{"formula": "triclinic C22H20Br2N4O6S2", "sg": "P-1", "xc": "r2SCAN+rVV10", "electron effective mass for density of states calculations [m_e]": 9.1, "effective density of states in the conduction band at room temperature [cm^-3]": 6.9e+20, "energy offset of the second conduction band from the first [eV]": 0.69, "hole effective mass [m_e]": 6.3, "density of states effective mass of holes [m_e]": 11, "effective density of states for holes at room temperature [cm^-3]": 8.6e+20}
{"formula": "trigonal Ga1 O6 Pr1 Te1", "sg": "P-31c", "xc": "DFT (r2SCAN)", "electron effective mass for density of states calculations [m_e]": 0.49, "effective density of states in the conduction band at room temperature [cm^-3]": 8.5e+18, "energy offset of the second conduction band from the first [eV]": 0.76, "hole effective mass [m_e]": 5.4, "density of states effective mass of holes [m_e]": 14, "effective density of states for holes at room temperature [cm^-3]": 1.3e+21}
{"formula": "monoclinic Ce1 K2 Tb1 Te4", "sg": "P2/m", "xc": "r2SCAN+rVV10", "electron effective mass for density of states calculations [m_e]": 9.6, "effective density of states in the conduction band at room temperature [cm^-3]": 7.5e+20, "splitting between the lowest CB and the next like-spin CB [eV]": 0.00, "density of states effective mass of holes [m_e]": 25, "effective density of states for holes at room temperature [cm^-3]": 3.2e+21, "energy offset ΔE to the next same-spin valence band [eV]": 0.74}
{"formula": "trigonal Cl9 Cr2 K1 Rb3", "sg": "P-3m1", "xc": "r2SCAN+U+rVV10", "electron effective mass for density of states calculations [m_e]": 1.7, "effective density of states in the conduction band at room temperature [cm^-3]": 5.8e+19, "splitting between the lowest CB and the next like-spin CB [eV]": 0.05, "absolute energy difference between the majority- and minority-spin conduction band edges [eV]": 2.13, "hole effective mass [m_e]": 1.9, "density of states effective mass of holes [m_e]": 1.5}
{"formula": "FrGdMo2O8", "sg": "P2/c", "xc": "r2SCAN+U", "electron effective mass for density of states calculations [m_e]": 3.8, "effective density of states in the conduction band at room temperature [cm^-3]": 1.9e+20, "splitting between the lowest CB and the next like-spin CB [eV]": 0.09, "hole effective mass [m_e]": 4.0, "density of states effective mass of holes [m_e]": 5.1, "effective density of states for holes at room temperature [cm^-3]": 2.9e+20}
{"formula": "tetragonal F6 Hg2 Mg1", "sg": "P4_2/mnm", "xc": "DFT (r2SCAN)", "electron effective mass for density of states calculations [m_e]": 0.47, "effective density of states in the conduction band at room temperature [cm^-3]": 8e+18, "energy offset of the second conduction band from the first [eV]": 1.35, "hole effective mass [m_e]": 3.0, "density of states effective mass of holes [m_e]": 12, "effective density of states for holes at room temperature [cm^-3]": 1.1e+21}
{"formula": "monoclinic F4 Ni1 Sr1", "sg": "P2_1/c", "xc": "r2SCAN+U", "electron effective mass for density of states calculations [m_e]": 16, "effective density of states in the conduction band at room temperature [cm^-3]": 1.6e+21, "splitting between the lowest CB and the next like-spin CB [eV]": 0.00, "hole effective mass [m_e]": 16, "density of states effective mass of holes [m_e]": 20, "effective density of states for holes at room temperature [cm^-3]": 2.3e+21}
{"formula": "mullite-type Bi2Ga2Al2O9", "xc": "DFT (r2SCAN)", "electron effective mass for density of states calculations [m_e]": 0.67, "effective density of states in the conduction band at room temperature [cm^-3]": 1.4e+19, "energy offset of the second conduction band from the first [eV]": 0.80, "hole effective mass [m_e]": 2.3, "density of states effective mass of holes [m_e]": 3.4, "effective density of states for holes at room temperature [cm^-3]": 1.6e+20}
{"formula": "orthorhombic Hg1 Rb1 S3 Y1", "sg": "Cmcm", "xc": "r2SCAN+rVV10", "electron effective mass for density of states calculations [m_e]": 0.36, "effective density of states in the conduction band at room temperature [cm^-3]": 5.5e+18, "energy offset of the second conduction band from the first [eV]": 0.83, "hole effective mass [m_e]": 1.4, "density of states effective mass of holes [m_e]": 2.0, "effective density of states for holes at room temperature [cm^-3]": 7.3e+19}
{"formula": "Ba4As2Te", "sg": "I41/amd", "xc": "r2SCAN+rVV10", "electron effective mass for density of states calculations [m_e]": 0.33, "effective density of states in the conduction band at room temperature [cm^-3]": 4.7e+18, "energy offset of the second conduction band from the first [eV]": 0.13, "hole effective mass [m_e]": 1.4, "density of states effective mass of holes [m_e]": 1.4, "effective density of states for holes at room temperature [cm^-3]": 4e+19}
{"formula": "CdH2SBr2", "sg": "Cmc21", "xc": "r2SCAN+rVV10", "electron effective mass for density of states calculations [m_e]": 0.37, "effective density of states in the conduction band at room temperature [cm^-3]": 5.7e+18, "energy offset of the second conduction band from the first [eV]": 0.74, "hole effective mass [m_e]": 2.9, "density of states effective mass of holes [m_e]": 3.5, "effective density of states for holes at room temperature [cm^-3]": 1.7e+20}
{"formula": "NaErSi2O6", "sg": "C2/c", "xc": "DFT (r2SCAN)", "electron effective mass for density of states calculations [m_e]": 0.46, "effective density of states in the conduction band at room temperature [cm^-3]": 7.8e+18, "energy offset of the second conduction band from the first [eV]": 1.53, "hole effective mass [m_e]": 2.6, "density of states effective mass of holes [m_e]": 2.7, "effective density of states for holes at room temperature [cm^-3]": 1.1e+20}
{"formula": "trigonal Br6 Rb1 V1 Y1", "sg": "P-31c", "xc": "r2SCAN+U+rVV10", "electron effective mass for density of states calculations [m_e]": 9.7, "effective density of states in the conduction band at room temperature [cm^-3]": 7.6e+20, "splitting between the lowest CB and the next like-spin CB [eV]": 0.00, "absolute energy difference between the majority- and minority-spin conduction band edges [eV]": 0.08, "hole effective mass [m_e]": 48, "density of states effective mass of holes [m_e]": 17}
{"formula": "hexagonal O13 Si3 Sr1 Y4", "sg": "P6_3", "xc": "DFT (r2SCAN)", "electron effective mass for density of states calculations [m_e]": 6.8, "effective density of states in the conduction band at room temperature [cm^-3]": 4.5e+20, "energy offset of the second conduction band from the first [eV]": 0.00, "hole effective mass [m_e]": 4.1, "density of states effective mass of holes [m_e]": 7.3, "effective density of states for holes at room temperature [cm^-3]": 5e+20}
{"formula": "Ca3PN", "sg": "Pnma", "xc": "DFT (r2SCAN)", "electron effective mass for density of states calculations [m_e]": 0.60, "effective density of states in the conduction band at room temperature [cm^-3]": 1.2e+19, "energy offset of the second conduction band from the first [eV]": 0.03, "hole effective mass [m_e]": 0.86, "density of states effective mass of holes [m_e]": 1.2, "effective density of states for holes at room temperature [cm^-3]": 3.5e+19}
{"formula": "tetragonal Cd2 Ga1 K1 O4", "sg": "I-42m", "xc": "DFT (r2SCAN)", "electron effective mass for density of states calculations [m_e]": 0.22, "effective density of states in the conduction band at room temperature [cm^-3]": 2.7e+18, "energy offset of the second conduction band from the first [eV]": 4.97, "hole effective mass [m_e]": 1.6, "density of states effective mass of holes [m_e]": 4.2, "effective density of states for holes at room temperature [cm^-3]": 2.2e+20}